First-principles data

Within r2SCAN+rVV10, trigonal calcium cadmium tin chloride (CaCdSnCl₆) [P3̄1c] is found to have a calculated Eg (direct) of 3.43 eV and a calculated Eg^SOC of 3.28 eV.
cubic MgZrNiIr intermetallic [F4̄3m] was studied in r2SCAN meta-GGA, where its volume per atom equals 15.8 Å³/atom.
Within r2SCAN meta-GGA, orthorhombic hafnium niobium carbide (HfNb₂C₂) [Immm] is found to have a G-modulus of 138 GPa, a Young's modulus of 341 GPa, a Poisson's ratio (μ) of 0.23, a mass density of 9.28 g/cm^3, a bulk modulus −V(∂P/∂V) of 211 GPa and an elastic anisotropy index Aᵁ of 0.52.
Within r2SCAN meta-GGA, orthorhombic hafnium aluminum oxide (Hf₃AlO) [Cmcm] is found to have an interband part of Im ε(ω) at a photon energy of 0.5 eV of 45, an interband part of Im ε(ω) at a photon energy of 0.75 eV of 39, an interband part of Im ε(ω) at a photon energy of 1 eV of 29, an interband part of Im ε(ω) at a photon energy of 1.25 eV of 22, an interband part of Im ε(ω) at a photon energy of 1.5 eV of 18 and an interband part of Im ε(ω) at a photon energy of 2 eV of 16.